optB88-vdW//rev-vdW-DF2 gives decomposition of adsorbed CHCHCCH to adsorbed C2H2 and adsorbed CHC on the Mo(110) surface (remark: the same calculation in rev-vdW-DF2 missed its lab check) an activation energy from the adsorbed reactant of 0.46 eV.
a collision-limit estimate on ωB97M-V//PBE0-D3(BJ) predicts that the gas-phase reaction P(NMe2) → P + NMe2 (remark: not checked against measurements) has a log10(k∞,max/s⁻¹) at 200 °C of -15.2, a log10(k∞,max/s⁻¹) at 300 °C of -9.5 and a log10(k∞,max/s⁻¹) at 400 °C of -5.6.